First-principles data

O vacancy near the interface of SiO2 on Si0.75Ge0.25(001) strained to Si, 2.0 Å into the amorphous SiO2 from interface 1, total charge 0, reaction: Si-Si + HCl → Si-Cl + H-Si; HSE06 + transition-state theory with a kT/h prefactor (remark: one path at one site in one model; may include a change elsewhere in the stack; not checked against measurements); order of magnitude, log10(k/s⁻¹), of the forward rate with zero-point vibrational energy correction at 125 °C: 0.6; order of magnitude, log10(k/s⁻¹), of the forward rate with zero-point vibrational energy correction at 400 °C: 5.8; log10 of the reverse-reaction rate per second with zero-point vibrational energy correction, 125 °C: -16.3; log10 of the reverse-reaction rate per second with zero-point vibrational energy correction, 400 °C: -4.2
OSi2≡Si• centre near the SiO2 interface on Si(001) (model 3), 0.7 Å into the Si from interface 2, total charge -1, reaction: Si-H → H in one of that atom's back bonds; HSE06 + transition-state theory with a kT/h prefactor (remark: one path at one site in one model; a carrier stays in the bands, so the reacting atoms have another charge; this method missed its lab check); order of magnitude, log10(k/s⁻¹), of the forward rate with zero-point vibrational energy correction at 125 °C: -11.3; order of magnitude, log10(k/s⁻¹), of the forward rate with zero-point vibrational energy correction at 400 °C: -1.2